Calculated properties

TiRu2Ni in I-4m2 by SevenNet-0 (machine-learned potential) -> frequency of the lowest Γ-point optical mode (negative values denote imaginary frequencies) 123.2 1/cm
GaSiP in R3m, rhombohedral by PET-OMat-S (machine-learned potential) -> heat of formation -0.26 eV/atom
Nb3CN2 in Immm, orthorhombic by rVV10 -> density of states within about 0.2 eV of the Fermi energy 0.372 states/eV per atom
C12H10Br2ZnN2O4 in P-1, triclinic by DD-RSH-CAM -> computed minimum vertical band gap 5.296 eV
U2N2Te in P-3m1, trigonal by MACE-MPA-0 (machine-learned potential) (remark: without LO-TO splitting) -> maximum zone-center phonon frequency (no LO-TO splitting) 358 1/cm
NiPbCl6 in R-3, rhombohedral by optB88-vdW -> heat of formation -0.91 eV/atom
ordered Zn0.2Hg0.8Se0.4Te0.6 in Cm, monoclinic by PET-MAD-S 1.6 (machine-learned potential) -> heat of formation -0.31 eV/atom
Sb2Si3S9 in P63/m by HSE06+D3(BJ) -> computed minimum vertical band gap 2.879 eV
Pb4MgS3Se2 in I4mm, tetragonal, +4.5% shear, axes [100] and [001] by GGA-PBEsol (remark: doubtful) -> hole effective mass mh* harmonically averaged over directions 0.239 m_e
TiIrRhCd in F-43m, cubic by PET-MAD-S 1.6 (machine-learned potential) -> G_Hill 64.21 GPa, Young's modulus (Voigt–Reuss–Hill average) 174.0 GPa, elastic tensor component C11 302.1 GPa, elastic tensor component C12 124.3 GPa, elastic tensor component C13 173.6 GPa, elastic tensor component C33 254.5 GPa
Y2BiSe in Fd-3m, cubic by SOGGA -> density of states within about 0.4 eV of the Fermi energy 0.397 states/eV per atom
La2Se2HF in P-6m2, hexagonal by TASK -> hole effective mass mh* harmonically averaged over directions 1.064 m_e